Computed values

Calculations on PdPtAu6 (P4/mmm) with DFT (r2SCAN) yield a 4d-projected electron count per Pd site in the occupied bands of 9.5, a centroid of the occupied Pd 4d PDOS (EF = 0) of -2.01 eV, a 5d-projected electron count per Pt site in the occupied bands of 9.3, a centroid of the occupied Pt 5d PDOS (EF = 0) of -2.20 eV, a 5d-projected electron count per Au site in the occupied bands of 9.7 and a centroid of the occupied Au 5d PDOS (EF = 0) of -4.09 eV. Calculations on LiPb2BiO4 (Pmmn) with hybrid DFT (HSE06) yield a theoretical electronic band gap of 2.63 eV. With DFT (r2SCAN), we obtain for EuNi9Si2 (I41/amd) a DOS at the Fermi level of 1.08 per eV per atom. With r2SCAN+rVV10, we obtain for La3As2Se (Immm) (remark: metallic, and in good metals electrons carry most of the heat) a ratio of bulk modulus to shear modulus of 1.69, a longitudinal sound velocity of 4.62 km s⁻¹, a vt of 2.65 km s⁻¹, a Debye-averaged speed of sound of 2.95 km s⁻¹, a Debye temperature (ΘD) of 286 K and a κL,min of 0.59 W/mK. Calculations on K2CdBrCl3 (Immm) with r2SCAN+rVV10 shifted to the HSE06 gap yield a na(589 nm) of 1.69, a real part of the refractive index for E ∥ b at 589 nm of 1.72 and a RI at 589 nm (along c) of 1.69. With DFT (r2SCAN), we obtain for MnCrN2 (P63/mmc) an absorptive part of the interband relative permittivity at 3 eV of 13 and an absorptive part of the interband relative permittivity at 5 eV of 11. Calculations on Na2TaNbSe4 (P-6m2) with DFT (r2SCAN) yield a ΔEf of -1.15 eV/atom. Calculations on NbMnSi (Pnma) with DFT (r2SCAN) yield a ΔEf of -0.61 eV/atom. Calculations on LaNiZn (Pnma) with DFT (r2SCAN) yield a partial DOS of La 5d states at EF per eV and La atom of 0.95, a partial DOS of La 4f states at EF per eV and La atom of 0.12, a partial DOS of Ni 3d states at EF per eV and Ni atom of 0.36 and a partial DOS of Zn 3d states at EF per eV and Zn atom of 0.010. Calculations on Lu3AlO6 (Cmc21) with r2SCAN shifted to the HSE06 gap yield a direct-transition absorption onset at α = 1 × 10⁴ cm⁻¹ of 6.27 eV, a theoretical optical absorption onset relative to Eg of 0.48 eV, a direct-transition absorption onset at α = 10 × 10⁴ cm⁻¹ of 6.77 eV, an α_direct at λ = 589 nm of 0.00 per μm and a photovoltaic efficiency limit of a 0.5 μm film from direct optical transitions of 0.0 %. With hybrid DFT (HSE06), we obtain for Ag6AuF12 (P-1) a theoretical electronic band gap of 0.28 eV. With hybrid DFT (HSE06), we obtain for FeCr2IrO8 (Cmmm) a theoretical electronic band gap of 0.00 eV. With r2SCAN+rVV10, we obtain for La4Y3S8 (C2/m) an absorptive part of the interband relative permittivity at 3 eV of 1.2 and an absorptive part of the interband relative permittivity at 5 eV of 5.0. Calculations on C13H12Cl2N4OPb (P-1) with r2SCAN+rVV10 yield an elastic constant C11 of 30.4 GPa, an elastic constant C12 of 16.7 GPa, an elastic constant C13 of 17.8 GPa, an elastic constant C22 of 29.9 GPa, an elastic constant C23 of 22.2 GPa and an elastic constant C33 of 29.1 GPa. With hybrid DFT (HSE06), we obtain for YFeCrO5 (P21/c) a theoretical electronic band gap of 1.67 eV. Calculations on PdPtAgSn (F-43m) with DFT (r2SCAN) yield an absorptive part of the interband relative permittivity at 0.5 eV of 68, an absorptive part of the interband relative permittivity at 0.75 eV of 16, an absorptive part of the interband relative permittivity at 1 eV of 5.9, an absorptive part of the interband relative permittivity at 1.25 eV of 3.1, an absorptive part of the interband relative permittivity at 1.5 eV of 2.7 and an absorptive part of the interband relative permittivity at 2 eV of 6.4. Calculations on CsKHgBr4 (P21/m) with r2SCAN+rVV10 yield a ΔEf of -1.40 eV/atom. Calculations on Mg6GaSi2 (Immm) with DFT (r2SCAN) yield a ΔEf of -0.05 eV/atom. Calculations on NiN2S2 (C2/m) with r2SCAN+rVV10 yield a magnitude of CQ(N) of 5.69 MHz, a highest nuclear quadrupole resonance frequency of nitrogen of 4.28 MHz, an electric field gradient (EFG) Vzz at sulfur nuclei of -3.12 ×10²¹ V/m², an EFG asymmetry parameter η at the S site of 0.01, a magnitude of CQ(S) of 5.24 MHz and a highest nuclear quadrupole resonance frequency of sulfur of 2.62 MHz. With DFT (r2SCAN), we obtain for Zr3BN (Cmcm) an absorptive part of the interband relative permittivity at 0.5 eV of 62, an absorptive part of the interband relative permittivity at 0.75 eV of 41, an absorptive part of the interband relative permittivity at 1 eV of 27, an absorptive part of the interband relative permittivity at 1.25 eV of 24, an absorptive part of the interband relative permittivity at 1.5 eV of 18 and an absorptive part of the interband relative permittivity at 2 eV of 16. With hybrid DFT (HSE06), we obtain for Tl3B3S10 (P-1) a theoretical direct band gap of 2.80 eV, a theoretical fundamental gap including spin–orbit effects of 2.58 eV and a theoretical smallest same-k valence-to-conduction gap with SOC of 2.66 eV. Calculations on KGeBrF2 (P21/m) with r2SCAN+rVV10 yield an electric field gradient (EFG) Vzz at fluorine nuclei of 10.5 ×10²¹ V/m² and an EFG asymmetry parameter η at the F site of 0.02. With r2SCAN+U, we obtain for CuMoF6 (I4/mmm) an electron density-of-states effective mass of 1.1 m_e, a conduction band effective density of states Nc at room temperature of 3e+19 cm^-3, an energy distance to the next-lowest conduction band with the same spin orientation of 2.39 eV, an opposite-spin CB edge relative to the overall CB minimum of 1.37 eV, a hole effective mass mp* of 5.8 m_e and a valence-band density-of-states effective mass of 11 m_e. With DFT (r2SCAN), we obtain for inverse perovskite Sc3InN a 400–700 nm absorption cross section per volume of a sphere in water in the small-particle limit of 13 μm²/μm³ and a 700–1350 nm absorption cross section per volume of a sphere in water in the small-particle limit of 2.2 μm²/μm³.